At the HISS + one-dimensional multiphonon theory with HSE06 coupling level, a substitutional Nb impurity at the Ge site in tetragonal germanium(IV) oxide (net magnetization 0 μB (q = +1), 1 μB (q = 0)) (remark: other routes probably dominate; such values missed their lab check badly, and real capture can be far faster) shows a direct multiphonon capture cross-section at 300 K (electron capture at charge +1) of 1.1e-16 cm².
According to r²SCAN, N on O's site next to a vacancy of O in rhombohedral LaAlO3 (R-3c) (charge +3, atom: N with 1 O at 1.64 Å, 2 Al at 1.87 to 2.21 Å and 4 La at 2.61 to 3.00 Å, part of the defect) has a Bader charge of N (ground state) of -1.24 e.
At the BEEF-vdW on rev-vdW-DF2 geometries level, an ordered monolayer of C6H6O (R-OH → RO* + ½ H2, R = phenyl) on bare W(110) substrate (coverage 4.04 molecules nm⁻², 2 per surface cell) (remark: not checked against measurements; a ring has leant over, and binds through its carbons) shows a reaction energy per molecule (from the uncoated surface and the gas, negative if favourable) of -1.58 eV.
At the ωB97M-V/SMD//B3LYP-D4 with no outer waters level, the binding of C<sub>10</sub>H<sub>12</sub>N<sub>2</sub>O<sub>8</sub>⁴⁻ to [Co(H<sub>2</sub>O)<sub>6</sub>]³⁺ in water to give [Co(C<sub>10</sub>H<sub>12</sub>N<sub>2</sub>O<sub>8</sub>)]⁻ and 6 H<sub>2</sub>O (ligand, in any protonation state: ethylenediaminetetraacetate) (remark: this method missed its lab check; the method's mean absolute error on like measurements is 9.3 log units) shows a log10 of the binding constant at 25 °C of 86.9 and a standard Gibbs energy of reaction at 25 °C of -495.8 kJ/mol.
According to transition-state theory on r2SCAN+rVV10, one CH4 molecule in amorphous GeS2 (at one cell's bottleneck, in a ring of 12 Ge and 12 S atoms, centred 2.61 Å from the nearest atom of the undisturbed glass, closest contact H to S 2.55 Å) (remark: not checked against measurements; a learned potential made the glass; uncertain by an order of magnitude or more; a real film may be far more permeable) has a log10 of the permeability in mol/(m s Pa) (that cell's, dilute gas, 25 °C) of -19.8, a log10 of the permeability in mol/(m s Pa) (that cell's, dilute gas, 200 °C) of -17.7 and a log10 of the permeability in mol/(m s Pa) (that cell's, dilute gas, 400 °C) of -16.5.
At the RPBE level, CuPd (Pm-3m, No. 221) (shear plane (110), shear direction [1-11], remaining stresses zero) (remark: so low a stress is rough, and there may be a later peak) shows a true shear stress (at 1.4% shear strain) of 0.27 GPa and a true shear stress (at 3.5% shear strain) of 0.62 GPa.
At the HSE level, a pair made of an In vacancy defect and a substitutional Mg impurity at the Zn site in InGaZnO<sub>4</sub> (indium gallium zinc oxide) (P2/m, No. 10) (cation-ordered model, 6-fold O-coordinated In site, mean neighbour distance 2.19 Å, spin moment 1 μB at charge 0 and 2 μB at charge -1, higher-energy local minimum at charge 0) (remark: the same atoms are lower as another defect; may be a broken-symmetry spin state; the pair isn't bound at some charges; depends on the cell's size; from an extrapolated curve; such barriers missed their lab check, and real ones can be far lower) shows a classical capture barrier from the configuration-coordinate curves (electron capture at charge 0) of 1.19 eV, a Marcus capture barrier (electron capture at charge 0) of 2.04 eV, a classical capture barrier from the configuration-coordinate curves (hole capture at charge -1) of 0.03 eV and a Marcus capture barrier (hole capture at charge -1) of 0.05 eV.
At the r2SCAN+rVV10 level, an isolated Co adatom on Ru(0001) whose top layer contains Mo at a fraction of 1/4 (remark: the added element's arrangement is assumed) shows a distance to the nearest Ru atom (at the easiest hop's saddle) of 2.35 Å, a height above the clean surface's outermost atom (at the easiest hop's saddle) of 1.93 Å, a Bader charge (at the easiest hop's saddle) of 0.12 e and a magnitude of its Hirshfeld spin moment (at the easiest hop's saddle) of 2.14 μB.
At the PBEsol ΔSCF on r2SCAN+rVV10 geometries level, a C atom (in C2H3O2, which has no bond to the surface; bonded to 2 O and C) of reacted acetic acid (split into C2H3O2 (with no bond to the surface) and H (on N)) on GaN(0001) with 75% NH<sub>2</sub> and 25% NH<sub>3</sub> on the top-layer Ga sites (adsorption density 0.95 nm⁻²) (remark: its lab check passed, but had no case like this; the slab has an unscreened polarization field; the slab's own field lowers the top's lines by roughly 0.2 eV against the substrate's; other products may be lower) shows a core-level C 1s binding energy (from the vacuum level of the adsorbate-free surface, calibrated to one measured line) of 291.74 eV.
At the DD-PBE0 on HSE06 geometries level, a pair made of the Co interstitial and substitutional In in diamond cubic elemental silicon (charge 0, spin 1, about C3v symmetry, nucleus: Si with 4 Si at 2.35 to 2.36 Å, 4.51 Å from the atom with the most spin, mean of 3 alike) (remark: the isotropic part lacks core polarization) shows an isotropic ²⁹Si hyperfine coupling a of -3.08 MHz and an axial ²⁹Si hyperfine coupling b (A∥ = a + 2b) of -0.52 MHz.
According to PBEsol ΔSCF on r2SCAN+rVV10 geometries, a surface Al atom (bonded to F and 3 O; 1.6 Å below the adsorbate-free surface's top heavy atom) beside intact adsorbed AlMe2(OiPr) on amorphous Al<sub>2</sub>O<sub>3</sub> surface at a coverage of 7.2 F atoms per nm² (adsorption density 0.90 nm⁻²) (remark: its lab check passed, but had no case like this; one small patch, and a learned potential made the glass; the surface is metastable, as it has a lower form; its calibration, in a metal, may not carry over; a bond of the surface opens) has a core-level Al 2p3/2 binding energy (from the vacuum level of the adsorbate-free surface, calibrated to one measured line) of 80.81 eV.
At the r²SCAN level, an O atom (bonded to 3 In and 1 Zn; 3.02 Å from the defect) at an O vacancy (charge 0; the missing O was bonded to 4 In; nearest metals In at 2.0 Å, In at 2.1 Å, In at 2.2 Å, In at 2.6 Å and Ga at 3.5 Å) in amorphous In-Ga-Zn oxide (In:Ga:Zn = 3:1:2) (remark: such values missed their lab check; a learned potential made the glass; includes a lasting rearrangement of the glass; the sign means little, as η is near 1) shows a quadrupole coupling C_Q of ¹⁷O of 2.61 MHz and a field-gradient asymmetry η of 0.92.